## Ag2GeHgS2Se2(001) slab in C2, no. 5
r²SCAN results
surface energy per unit area: 0.3 J/m²

## In5Se7Tl(001) slab in P21/m, no. 11
r²SCAN+rVV10 results
surface energy per unit area: 0.3 J/m²

## LaSnSe3 in P21/c, (100) surface
r²SCAN+rVV10 results
surface energy per unit area: 0.4 J/m²

## NbW7 in Im-3m, (321) surface
r²SCAN results
surface energy per unit area: 3.7 J/m²